interstitial C near the interface of SiO2 on the polar faces of 4H-SiC (model 3), 4.9 Å into the amorphous SiO2 from interface 1, the Si face, (0001), of 4H-SiC against SiO2, bonded to 1 O + 1 Si at charge +2, bonded to 1 O + 2 Si at charge -1
functional: HISS
remark: one site in one model; includes a wider rearrangement of the stack; the defect moves or rebonds away from this site; not converged with the cell's size; its depth differs with its charge; the same calculation in HSE06 missed its lab check
U_eff (q = +1): -0.03 eV

As-vacancy defect near the interface between Al2O3 and In0.5Ga0.5As(110), IF 1, upper (110) In0.5Ga0.5As face against Al2O3, depth 3.1 Å in In0.5Ga0.5As, NN: 2 Ga, 2 In
functional: r2SCAN
remark: one site in one model; not converged with the cell's size; the same calculation in HSE06 missed its lab check
U_eff (q = +2): -0.16 eV

oxygen interstitial close to the SiO2/Si3N4 interface, depth 5.8 Å in amorphous SiO2 measured from interface 1, bonds to 1 O and 1 Si in the 0 charge state and to 2 Si in the -2 state
functional: HISS
remark: one site in one model; the defect moves or rebonds away from this site; its depth differs with its charge; the same calculation in HSE06 missed its lab check
U_eff (q = -1): -1.64 eV

near-interface V_Al in a pseudomorphic Al0.25Ga0.75N/GaN(0001) heterostructure, 6.1 Å into the Al0.25Ga0.75N from interface 2, the N-face (000-1) of GaN against Al0.25Ga0.75N, site bonded to 4 N
functional: HISS
remark: one site in one model; the defect moves or rebonds away from this site; the same calculation in HSE06 missed its lab check
U_eff (q = +3): 1.16 eV